Calculated properties

HSE run on beta-Si3N4 (space group P6_3/m, no. 176), substitutional Cr impurity at the Si site (Cr_Si), charge 0, spin 1, about Cs symmetry, nucleus: Si with 4 N at 1.73 to 1.74 Å, 2.98 Å from the atom with the most spin (remark: the isotropic part lacks core polarization) finished: ²⁹Si HFC A_xx (principal value of smallest magnitude) = -9.16 MHz, ²⁹Si A-tensor principal component of second-largest magnitude = -9.29 MHz, silicon-29 hyperfine interaction along the principal axis of strongest coupling = -12.2 MHz
CCSD(T)//ωB97X-D3(BJ) run on vapor-phase elimination of atomic F from WF2Cl2 to give WFCl2 (remark: not checked against measurements) finished: D_0 = 4.94 eV
harmonic transition-state theory on optB88-vdW//rev-vdW-DF2 run on CHCHCCCH(a) → CHCHC(a) + CHC(a), NiSi(111), Ni/Si termination (remark: the same calculation in rev-vdW-DF2 missed its lab check on barriers; no saddle was found on the path) finished: log10 of the forward rate coefficient in s⁻¹ at 200 °C = -4.1, log10 of the forward rate coefficient in s⁻¹ at 300 °C = -0.9, log10 of the forward rate coefficient in s⁻¹ at 400 °C = 1.4, common logarithm of the rate constant of the back reaction in s⁻¹ per site, at 300 °C and unit coverages = 3.0
r2SCAN+rVV10 run on slab model of the orthorhombic Pca21 ZrO2 (011) surface (free-standing, 8 cation layers), polar along c, F⁻ addition (positive face) paired with O-to-F exchange (negative face), 2 of each per cell, in-plane area 38 Å² (remark: not checked against measurements; it may have no barrier to the lower form; only metastable) finished: average M–F_2c bond length on the positive polar face = 2.22 Å, mean Bader partial charge on fluorine atoms bridging 2 cations at the face toward which the polarization points = -0.79 e, average M–O_3c bond length on the positive polar face = 2.12 Å, mean Bader partial charge on oxygen atoms bridging 3 cations at the face toward which the polarization points = -1.29 e
ωB97X-D3(BJ) run on saddle point of the gas-phase CH3CH2SH + Si(OH)(OSiH3)3 → H2O + Si(OSiH3)3(SCH2CH3) reaction, singlet path; second reactant: a molecular model of a lone silanol; surface modeled: silica finished: imaginary frequency magnitude = 693 cm⁻¹, Hirshfeld charge of the first reactant fragment = 0.06 e
HSE06 on r2SCAN geometries run on amorphous In-Zn oxide (In:Zn = 1:1), O atom (bonded to 2 In and 2 Zn; 3.18 Å from the defect) at an O vacancy (charge +2; the missing O was bonded to 1 In and 3 Zn; nearest metals Zn at 1.9 Å, In at 2.1 Å, Zn at 2.2 Å, Zn at 3.1 Å and Zn at 3.2 Å) (remark: such values missed their lab check; a learned potential made the glass) finished: ¹⁷O NMR quadrupolar coupling parameter C_Q = 2.48 MHz
DD-PBE0 on HSE06 geometries run on cubic GaAs, gallium–arsenic divacancy (v_Ga–v_As), charge +1, spin 1/2, about Cs symmetry, nucleus: As with 4 Ga at 2.45 to 2.47 Å, 4.06 Å from the atom with the most spin (remark: sensitive to the k-mesh; rough, as it's sensitive to the k-mesh) finished: ⁷⁵As NQCC = 9.18 MHz
B2GP-PLYP-D3(BJ)//ωB97X-D3(BJ) run on the gas-phase ion-pair formation e⁻ + GeHBr3 → GeBr3⁺ + H⁻ + e⁻ (remark: not checked against measurements) finished: thermochemical onset at 0 K = 10.63 eV
r2SCAN+rVV10//rev-vdW-DF2 run on TiF(ads) → Ti(ads) + F(ads) on mixed Si/Ti-terminated Ti5Si3(0001) (remark: this method puts whole depositions too far uphill; run without spin, with rev-vdW-DF2's change with spin added; the program warned about an electronic state) finished: reaction energy with each species adsorbed separately = -0.30 eV
ωB97M-V/SMD//B3LYP-D4 run on process HCl + GaCl2(AsH2)(H2O) → AsH3 + GaCl3(H2O) in the aqueous phase, in pure water, 1 M undissociated molecules, continuum solvation only (remark: checked against only a few measurements) finished: change in Gibbs energy on reaction at 25 °C = -54.8 kJ/mol, electronic energy of reaction = -50.6 kJ/mol
transition-state theory on rev-vdW-DF2//r2SCAN+rVV10 run on a-SiO2 with a surface OH coverage of 4.1 per nm², reaction O-H* + MoO2Cl2 → O-MoO2Cl* + HCl at a full inhibitor layer of tris(dimethylamino)(methyl)silane (bound by SiMe(NMe2)3 + H* → SiC5H15N2* + C2H7N; 1.4 per nm²), supercell area 1.45 nm², p_gas = 10 Pa (remark: not checked against measurements; one patch of a glass that a learned potential made; the slab has a lower form; with estimated vibrations) finished: Arrhenius activation energy referenced to the adsorbed state at 400 °C = 0.68 eV, decadic logarithm of the rate coefficient in s⁻¹ for reaction out of the adsorbed state at 400 °C = 8.2, log10 k_r (reverse reaction, k_r in s⁻¹) at 400 °C = 12.4, log10 of the reaction probability per surface collision at 400 °C = -6.7
HSE06 + Boltzmann transport with a constant mean free path run on Ru4Al3B2 (space group P4/mmm, no. 123), relaxed using the r2SCAN functional (remark: the same calculation in r2SCAN missed its lab check; the mean Hall coefficient's sign depends on the scattering that is assumed; so anisotropic that a polycrystal's value can lie far from the mean) finished: initial slope dρ_H/dB of the ordinary Hall resistivity for B ∥ a at 295 K (negative if electron-like) = 5.01 ×10⁻¹⁰ m³/C, ordinary Hall coefficient R_0 in the low-field limit (T = 295 K, H ∥ c, negative for electrons) = 1.51 ×10⁻¹⁰ m³/C, orientationally averaged weak-field ordinary Hall coefficient at 295 K = 3.84 ×10⁻¹⁰ m³/C
RPBE run on adsorbed Cu cluster of size n = 4 on Ti(0001), lowest-lying isomer found, unreacted with the support (remark: the same calculation in r2SCAN+rVV10 missed its lab check; the slab's magnetism may be an artefact) finished: per-atom dissociation energy of the supported cluster into isolated adatoms = 0.17 eV, detachment energy of one atom to an isolated adatom = 0.27 eV, formation energy per atom relative to the bulk metal = -0.17 eV, binding energy per atom relative to free atoms (positive = bound) = 3.21 eV, E_2 + E_2 − E_N (adsorbed clusters, N the total number of atoms) = 0.19 eV
LAK on r2SCAN geometries run on low-density amorphous structure of InGaZnO4 at 5.53 grams per cubic centimetre, In atom (bonded to 5 O; 3.59 Å from the defect) at an O vacancy holding two H (charge 0; as two H on metals; the missing O was bonded to 2 In and 1 Zn; nearest metals In at 2.0 Å, Zn at 2.1 Å, In at 2.1 Å, Zn at 3.6 Å and Zn at 3.6 Å) (remark: such values missed their lab check, which had only other elements; a learned potential made the glass; the sign means little, as η is near 1) finished: indium-115 quadrupolar coupling C_Q = -49 MHz
GGA-PBEsol run on RhTe (space group P6_3/mmc, no. 194), relaxed using the r2SCAN functional finished: a-axis ρ₀λ figure of merit in the constant-mean-free-path approximation = 11.6 ×10⁻¹⁶ Ω m², ρλ along the c axis at constant λ = 7.74 ×10⁻¹⁶ Ω m², resistivity scaling figure of merit ρλ (constant-λ approximation, from orientation-averaged σ) = 9.94 ×10⁻¹⁶ Ω m²
r²SCAN run on amorphous 2:1:2 indium-gallium-zinc oxide, In atom (bonded to 5 O; 3.67 Å from the defect) at an O vacancy (charge +2; the missing O was bonded to 1 Ga and 3 Zn; nearest metals Ga at 1.8 Å, Zn at 2.0 Å, Zn at 2.2 Å, Zn at 2.7 Å and In at 3.6 Å) (remark: such values missed their lab check, which had only other elements; a learned potential made the glass) finished: indium-115 quadrupolar coupling C_Q = 215 MHz, EFG asymmetry parameter η = 0.84
harmonic transition-state theory on rev-vdW-DF2 run on reaction Al(CH3CH(CH2)CH3)2* + Ti(N(CH3)2)2Cl2* → Al(CH3CH(CH2)CH3)2Cl* + Ti(N(CH3)2)2Cl* on Al-terminated γ-TiAl(110) (remark: this method missed its lab check on barriers) finished: log10 k_fwd (s⁻¹ per site, unit coverages) at 200 °C = 7.3, log10 k_fwd (s⁻¹ per site, unit coverages) at 300 °C = 8.3, log10 k_fwd (s⁻¹ per site, unit coverages) at 400 °C = 9.1, common logarithm of the rate constant of the back reaction in s⁻¹ per site, at 300 °C and unit coverages = 7.8
r2SCAN on r2SCAN+rVV10 geometries run on amorphous Al2O3 surface at a coverage of 7.2 OH per nm², Cl atom (bonded to Si; Cl-Si 2.36 Å; one of 2 alike) of intact adsorbed SiMeCl3, coverage = 0.90/nm2 (remark: one small patch, and a learned potential made the glass; the surface is metastable, as it has a lower form; at best metastable, as a reacted form is lower; a bond of the surface opens) finished: ground-state Bader charge of Cl = -0.76 e, Bader atomic charge q(Cl) in the core-hole final state, hole charge counted = 0.01 e, Bader electrons gained by the adsorbate upon core-hole creation (overestimates the charge transfer) = 0.10, max–min spread in initial-state Cl 2p3/2 chemical shifts among like atoms = 0.39 eV
r²SCAN run on interstitial Ga in amorphous W2N, seeded in the largest open-volume sites and relaxed, site-averaged (remark: a learned potential made the glass) finished: electrons lost by Ga at its resting site (Bader analysis) = 0.33 e, Bader atomic volume of Ga in the relaxed resting position = 13.0 Å^3, on-site magnetic moment of gallium in its relaxed configuration = 0.0 μB, equilibrium distance between Ga and the closest atom = 2.07 Å
optB88-vdW//rev-vdW-DF2 run on PdAl (110) (space group P2_13, no. 198), outer planes as cut: Al/AlPd/Pd/Pd at depths of 0.0/0.7/1.4/1.7 Å (remark: not checked against measurements) finished: vacuum work function = 4.72 eV
r²SCAN run on bulk InAs (F-43m) in which Zn substitutes for 6.25% of the In (N_Zn = 1.1×10²¹ cm⁻³), periodic doping, neutral charge state, lattice vectors held at pristine r2SCAN+rVV10 values, SOC off (remark: not checked against measurements) finished: VBM shift upon doping, with host-core alignment = 0.087 eV, fraction of spectral weight preserved at the valence band edge = 99 %, fraction of the valence band edge state on zinc = 2.3 %, change in CBM energy due to doping, with the host atom cores as reference = 0.097 eV, fraction of spectral weight preserved at the conduction band edge = 100 %, atom-projected weight of Zn at the conduction band edge E_C = 2.6 %
transition-state theory on RPBE//r2SCAN+rVV10 run on 2×1-reconstructed Si(001) with rebonded SB steps, otherwise H-terminated, reaction PH3(g) → PH2* + H* (dissociative adsorption) at the two atoms of the upper terrace's last dimer (bare Si and bare Si), 4.73 nm² slab cell (remark: r2SCAN+rVV10 missed its lab check on barriers) finished: log10[k(800 °C)/s⁻¹], starting from the adsorbed state = 10.5, log10[k(1000 °C)/s⁻¹], starting from the adsorbed state = 10.8
transition-state theory on rev-vdW-DF2//r2SCAN+rVV10 run on clean molybdenum (110) surface, tetrakis(dimethylamido)hafnium adsorbed on a full inhibitor layer of aniline (bound by aniline → C6H6N* + ½ H2; 2.6 per nm²), supercell area 1.54 nm², p_gas = 10 Pa (remark: not checked against measurements; with estimated vibrations) finished: common logarithm of the fraction of sites occupied by the intact molecule at equilibrium at 250 °C, disregarding reactions = -8.8
ωB97M-V//ωB97X-D3(BJ) run on gaseous WOBr3⁺, cation of: tribromooxotungsten finished: ground state multiplicity M = 1
r2SCAN+rVV10 run on monoclinic (P21/c) ZrO2 with Nd on 6.25% of the cation sites and compensating vacancies on 1.56% of the O sites, clamped to the polar phase's (111) plane at 0% biaxial strain, in its own lowest orientation, one quasi-random Zr30Nd2O63 cell finished: unit-cell volume per cation site = 33.59 Å^3, mean of the two in-plane normal stresses (positive in tension) = -7.1 GPa
r²SCAN run on adsorbed Al atom on the Al termination of D0_22-ordered Al3Hf(001), most stable rearrangement of the surface atoms found with 1×1 periodicity (remark: not checked against measurements) finished: effective formation energy for the stoichiometric composition of the bulk at 300 °C, relative to that bulk = 0.32 eV
B2GP-PLYP-D3(BJ)//ωB97X-D3(BJ) run on electron-impact ion-pair formation from gas-phase MgClI giving MgCl⁺ and I⁻ (remark: not checked against measurements) finished: thermochemical onset at 0 K = 8.20 eV
HSE run on nitrogen substituting for oxygen in amorphous indium gallium zinc oxide (In:Ga:Zn = 5:1:6), O site with bonds to Zn (1.90, 1.93 Å) and In (2.09 Å) before defect formation, ε_F at the CBM, μ = ½E(N2) and ½E(O2) (remark: a learned potential made the glass; not checked against measurements, and a related check on crystals missed; one site in one model) finished: E^f (q = +1) = 5.35 eV, E^f (q = -1) = 4.06 eV
LAK + Boltzmann transport with a constant mean free path run on Ti2SnC MAX phase (space group P6_3/mmc, no. 194), relaxed using the r2SCAN functional (remark: the same calculation in r2SCAN missed its lab check; so anisotropic that a polycrystal's value can lie far from the mean) finished: initial slope dρ_H/dB of the ordinary Hall resistivity for B ∥ a at 295 K (negative if electron-like) = -1.50 ×10⁻¹⁰ m³/C, ordinary Hall coefficient R_0 in the low-field limit (T = 295 K, H ∥ c, negative for electrons) = -1.07 ×10⁻¹⁰ m³/C, orientationally averaged weak-field ordinary Hall coefficient at 295 K = -1.36 ×10⁻¹⁰ m³/C
HSE06 on r2SCAN geometries run on amorphous ternary oxide containing indium and zinc in a mole ratio of 1 to 3, interstitial H (charge 0; as H on metal; nearest metals Zn at 1.8 Å, Zn at 2.0 Å, In at 2.3 Å, In at 3.0 Å and Zn at 3.1 Å) (remark: not checked against measurements; a learned potential made the glass; the structure isn't a minimum in HSE06; this form is never the stable one in HSE06) finished: RMS field spread σ_B of the whole In, Ga and H EPR hyperfine pattern about its center of gravity = 21.1 mT, standard deviation of the full EPR spectrum due to In, Ga and H hyperfine splittings excluding the largest-contributing nucleus = 12.6 mT, spin participation ratio (as a fraction of a cell of about 150 atoms) = 0.038
optB88-vdW on rev-vdW-DF2 geometries run on bare monoclinic HfO2(-111) substrate, ordered monolayer of the thiol C10H5F17S (R-SH → RS* + H*, R = 1H,1H,2H,2H-perfluorodecyl, H* on a surface anion), grafting density 2.29 molecules/nm², 1 per simulation cell (remark: not checked against measurements) finished: grafting energy per molecule from the vapour onto the ungrafted surface (favourable when negative) = -2.62 eV
harmonic transition-state theory on optB88-vdW//rev-vdW-DF2 run on reaction Ru(PhEt)(chd)* + O* → Ru(PhEt)* + cyclo[CH(O)CH2CH2CHCHCH]* on Ru(0001) precovered with 7.5 O per nm², 1.59 nm² cell, PhEt: ethylbenzene, chd: 1,3-cyclohexadiene (remark: the same calculation in rev-vdW-DF2 missed its lab check on clean surfaces' barriers; only an estimate, as no saddle converged; may be too fast, as any rise to the separated fragments isn't counted) finished: log10 k_fwd (s⁻¹ per site, unit coverages) at 200 °C = -6.3, log10 k_fwd (s⁻¹ per site, unit coverages) at 300 °C = -2.8, log10 k_fwd (s⁻¹ per site, unit coverages) at 400 °C = -0.3